Formula  System  Functional  Remark  Result
thermal ALD of W on W(110) from WO2Cl2, then Al(CH3)3  doses: 10 Pa for 2 s then 100 Pa for 10 s, with 5 s purges  a mean-field microkinetic model on optB88-vdW//rev-vdW-DF2 (worse than guessing on published processes)  this model missed its lab check; saturation is unsure, as dense layers rebuild the surface; no growth of W, with solid C favoured; that may be false, as this functional puts deposition too far uphill; a gap in growth may be false, as a full layer can jam in the model  net W growth per cycle (400 °C) 0.025 atoms/nm²
amorphous ternary oxide containing gallium and zinc in a mole ratio of 1 to 1  Zn atom (with a share of the trapped electrons; neighbours O at 1.95, 1.98 and 2.08 Å; nearest metal Ga at 2.37 Å; 4.7 Å from the defect) at an O vacancy holding one H (charge -1; as H on metal; the missing O was bonded to 1 Ga and 2 Zn; nearest metals Zn at 1.5 Å, Zn at 2.1 Å, Ga at 2.7 Å, Ga at 2.9 Å and Ga at 3.4 Å)  r2SCAN ΔSCF  not checked against measurements; a learned potential made the glass; metals trap two of the electrons; without the cell's charged background, about 0.2 eV higher per unit of positive charge  core-level Zn 2p binding-energy shift (relative to its element's mean in the defect-free film) -0.58 eV